Computed values

Q: What does PBEsol give for Co2Cu3 in R-3m, rhombohedral?
A: The ΔEf is 0.05 eV per atom.

Task: estimate the PET-OMat-S (machine-learned potential) result for NaZnSb in P4/nmm, tetragonal.
Answer: ΔEf -0.30 eV per atom